First-principles data

- D022 TiAl3 in I4/mmm: MACE-MPA-0 (machine-learned potential) formation enthalpy -0.41 eV per atom; vs lab value: formation enthalpy -145.6 kJ/mol (300 K)
- WP2 in C2/m: DFT (PBEsol) formation enthalpy -0.48 eV per atom
- LaIrGe3 in I4mm: PET-MAD-S 1.6 (machine-learned potential) formation enthalpy -0.76 eV per atom
- Ti2VCN2 in Imm2: DFT (r2SCAN) (remark: doubtful: it includes the strain energy of another functional's geometry) formation enthalpy -1.46 eV per atom
- HfVO4 in I-4m2: DFT (PBE) (remark: doubtful: it includes the strain energy of another functional's geometry) formation enthalpy -2.88 eV per atom
- LaYGa2O6 in I-42m: DFT (PBEsol) formation enthalpy -2.77 eV per atom
- FePt2Ni9 in P4/mmm: DFT (PBE) formation enthalpy -0.07 eV per atom
- hexagonal Ti3Sn: DFT (PBE) (remark: doubtful: it includes the strain energy of another functional's geometry) formation enthalpy -0.29 eV per atom
- MgFeV2O6 in P1: PBE+U formation enthalpy -2.42 eV per atom
- LuPbAsI2 in P-6m2: optB88-vdW formation enthalpy -0.67 eV per atom
- Sr2ZrSnO6 in I4/m: DFT (PBE) formation enthalpy -2.78 eV per atom
- TaVN2 in P4/mmm: DFT (PBEsol) formation enthalpy -1.15 eV per atom
- Ca2TiSnO6 in Amm2: DFT (PBE) formation enthalpy -2.60 eV per atom
- Hg4SnSe4Te in R3m: MACE-MPA-0 (machine-learned potential) (remark: doubtful: it includes the strain energy of another functional's geometry) formation enthalpy -0.13 eV per atom
- Ni2IrCuAl2 in P-4m2: TPSS (remark: doubtful: it includes the strain energy of another functional's geometry) formation enthalpy -0.03 eV per atom
- KMgLaMoO6 in F-43m: DFT (PBE) formation enthalpy -2.52 eV per atom
- BaHfSe2 in R3m: DFT (PBEsol) formation enthalpy -0.94 eV per atom
- GaB5P6 in P31m: DFT (PBE) formation enthalpy -0.31 eV per atom
- GaGe2InTe5 in P3m1: DFT-LDA formation enthalpy -0.15 eV per atom
- ThPdSn in F-43m: SevenNet-l3i5 (machine-learned potential) formation enthalpy -0.87 eV per atom
- CaTiO2Se in Amm2: DFT (PBE) formation enthalpy -2.34 eV per atom
- FePt2Ni in Cmmm: DFT (r2SCAN) (remark: doubtful: it includes the strain energy of another functional's geometry) formation enthalpy -0.23 eV per atom
- ReAg in Cmmm: DFT (PBE) formation enthalpy 0.70 eV per atom
- AgAlTe2 in R-3m: PET-OMAD-S (machine-learned potential) formation enthalpy -0.21 eV per atom